## vacuum-separated ZrO2 (112) slab containing 4 cation planes and constructed from the tetragonal structure (space group P42/nmc), indexing cell: 3.6 × 3.6 × 5.2 Å, adsorbates: none
r2SCAN+rVV10 results
remark: not checked against measurements; the film left that phase as it relaxed, and what it became depends on the search
mean cation Bader charge in cation layer 1 (counted from the surface, mean of both faces): 2.60 e
mean cation Bader charge in cation layer 2 (counted from the surface, mean of both faces): 2.63 e

## slab model of the orthorhombic Pca21 HfO2 (100) surface (free-standing, 4 cation layers), polar axis [001], H2O-covered surfaces (2 H2O/25 Å² each)
r2SCAN+rVV10 results
remark: not checked against measurements
mean cation Bader charge in cation layer 1 (counted from the surface, mean of both faces): 2.68 e
mean cation Bader charge in cation layer 2 (counted from the surface, mean of both faces): 2.66 e

## a free-standing (111) film of 5 cation layers cut from monoclinic (P21/c) Hf0.5Zr0.5O2, Hf and Zr in alternate planes, with 1 NH3 taken up on each face per 49 Å² cell
r2SCAN+rVV10 results
remark: not checked against measurements
mean cation Bader charge in cation layer 1 (counted from the surface, mean of both faces): 2.63 e
mean cation Bader charge in cation layer 2 (counted from the surface, mean of both faces): 2.67 e
mean cation Bader charge in cation layer 3 (counted from the surface, mean of both faces): 2.66 e

## a free-standing (100) film of 3 cation layers cut from rutile (P42/mnm) TiO2, bare
r2SCAN+rVV10 results
remark: not checked against measurements
mean cation Bader charge in cation layer 1 (counted from the surface, mean of both faces): 2.28 e
mean cation Bader charge in cation layer 2 (counted from the surface, mean of both faces): 2.37 e

## free-standing α-Ga2O3 in the corundum structure (R-3c, (0001) slab, thickness = 6 cation layers), indexing cell: 5.0 × 5.0 × 13.4 Å, adsorbates: none
r2SCAN+rVV10 results
remark: not checked against measurements
mean cation Bader charge in cation layer 1 (counted from the surface, mean of both faces): 1.91 e
mean cation Bader charge in cation layer 2 (counted from the surface, mean of both faces): 1.98 e
mean cation Bader charge in cation layer 3 (counted from the surface, mean of both faces): 1.97 e